Simulation summary

Task: estimate the DD-r2SCAN result for a C$_{\mathrm{Si}}$-Cl$_{\mathrm{i}}$ pair in diamond cubic silicon (space group Fd$\bar{3}$m) (total magnetization (μB): 1 for q = 0, 0 for q = -1, metastable minimum for q = 0) (remark: it has rearranged away from the named sites; such values missed their lab check).
Answer: lattice relaxation energy in charge state 0, starting from the relaxed structure of charge state -1 0.20 eV, Huang–Rhys factor in charge state 0, starting from the geometry of charge state -1 13, effective phonon frequency ħΩ for charge state 0 in the 0/-1 configuration coordinate diagram 16 meV, lattice relaxation energy in charge state -1, starting from the relaxed structure of charge state 0 0.24 eV, Huang–Rhys factor in charge state -1, starting from the geometry of charge state 0 13 and effective phonon frequency ħΩ for charge state -1 in the 0/-1 configuration coordinate diagram 18 meV

Q: What does HISS give for a Ga$_{\mathrm{Al}}$-H$_{\mathrm{i}}$ pair in corundum (alumina) (total magnetic moment 1 μB for q = 0 and 0 μB for q = -1) (remark: one charge is never the lowest (negative U); such values missed their lab check)?
A: The lattice relaxation energy in charge state 0, starting from the relaxed structure of charge state -1 is 2.36 eV, the Huang–Rhys factor in charge state 0, starting from the geometry of charge state -1 is 50, the effective phonon frequency ħΩ for charge state 0 in the 0/-1 configuration coordinate diagram is 42 meV, the lattice relaxation energy in charge state -1, starting from the relaxed structure of charge state 0 is 2.50 eV, the Huang–Rhys factor in charge state -1, starting from the geometry of charge state 0 is 50 and the effective phonon frequency ħΩ for charge state -1 in the 0/-1 configuration coordinate diagram is 45 meV.

Task: estimate the HISS result for a C$_{\mathrm{Si}}$-Cl$_{\mathrm{C}}$ pair in 4H-silicon carbide (at the h site of C and the k site of Si, spin moment 1 μB in charge state 0 and 0 μB in charge state -1) (remark: the same atoms are lower as another defect; depends on the cell's size; such values missed their lab check).
Answer: lattice relaxation energy in charge state 0, starting from the relaxed structure of charge state -1 0.64 eV, Huang–Rhys factor in charge state 0, starting from the geometry of charge state -1 9.7, effective phonon frequency ħΩ for charge state 0 in the 0/-1 configuration coordinate diagram 61 meV, lattice relaxation energy in charge state -1, starting from the relaxed structure of charge state 0 0.52 eV, Huang–Rhys factor in charge state -1, starting from the geometry of charge state 0 7.5 and effective phonon frequency ħΩ for charge state -1 in the 0/-1 configuration coordinate diagram 63 meV

Task: estimate the HSE06 result for interstitial H next to interstitial O in monoclinic HfO2 (space group P21/c) (net spin 1 μB at charge -2 and 0 μB at charge -3, in a metastable form at charge -2) (remark: one charge is never the lowest (negative U); the pair isn't bound at some charges; such values missed their lab check).
Answer: lattice relaxation energy in charge state -2, starting from the relaxed structure of charge state -3 1.54 eV, Huang–Rhys factor in charge state -2, starting from the geometry of charge state -3 39, effective phonon frequency ħΩ for charge state -2 in the -2/-3 configuration coordinate diagram 35 meV, lattice relaxation energy in charge state -3, starting from the relaxed structure of charge state -2 2.06 eV, Huang–Rhys factor in charge state -3, starting from the geometry of charge state -2 48 and effective phonon frequency ħΩ for charge state -3 in the -2/-3 configuration coordinate diagram 40 meV

Q: What does HSE06 give for a Li$_{\mathrm{Ga}}$-O$_{\mathrm{N}}$ pair in hexagonal gallium nitride (total magnetic moment 1 μB for q = 0 and 0 μB for q = -1) (remark: from an extrapolated curve; such values missed their lab check)?
A: The lattice relaxation energy in charge state 0, starting from the relaxed structure of charge state -1 is 0.61 eV and the Huang–Rhys factor in charge state 0, starting from the geometry of charge state -1 is 15.

Q: What does HSE06 give for a vacancy of N in h-BN (space group P63/mmc) (net spin 1 μB at charge 0 and 0 μB at charge -1) (remark: such values missed their lab check)?
A: The lattice relaxation energy in charge state 0, starting from the relaxed structure of charge state -1 is 0.77 eV, the Huang–Rhys factor in charge state 0, starting from the geometry of charge state -1 is 17, the effective phonon frequency ħΩ for charge state 0 in the 0/-1 configuration coordinate diagram is 40 meV, the lattice relaxation energy in charge state -1, starting from the relaxed structure of charge state 0 is 0.60 eV, the Huang–Rhys factor in charge state -1, starting from the geometry of charge state 0 is 13 and the effective phonon frequency ħΩ for charge state -1 in the 0/-1 configuration coordinate diagram is 39 meV.

Task: estimate the HISS result for a Zr$_{\mathrm{Si}}$-V$_{\mathrm{O}}$ pair in quartz (silica) (space group P3$_{2}$21) (total magnetic moment 1 μB for q = +1 and 0 μB for q = 0) (remark: one charge is never the lowest (negative U); such values missed their lab check).
Answer: lattice relaxation energy in charge state +1, starting from the relaxed structure of charge state 0 1.52 eV, Huang–Rhys factor in charge state +1, starting from the geometry of charge state 0 34, effective phonon frequency ħΩ for charge state +1 in the +1/0 configuration coordinate diagram 37 meV, lattice relaxation energy in charge state 0, starting from the relaxed structure of charge state +1 1.66 eV, Huang–Rhys factor in charge state 0, starting from the geometry of charge state +1 31 and effective phonon frequency ħΩ for charge state 0 in the +1/0 configuration coordinate diagram 46 meV

Task: estimate the HSE06 result for Rh on Hf's site in HfZrO4 (space group Pc) (net spin 1 μB at charge 0 and 0 μB at charge -1) (remark: such values missed their lab check).
Answer: lattice relaxation energy in charge state 0, starting from the relaxed structure of charge state -1 0.89 eV, Huang–Rhys factor in charge state 0, starting from the geometry of charge state -1 18, effective phonon frequency ħΩ for charge state 0 in the 0/-1 configuration coordinate diagram 42 meV, lattice relaxation energy in charge state -1, starting from the relaxed structure of charge state 0 0.92 eV, Huang–Rhys factor in charge state -1, starting from the geometry of charge state 0 19 and effective phonon frequency ħΩ for charge state -1 in the 0/-1 configuration coordinate diagram 40 meV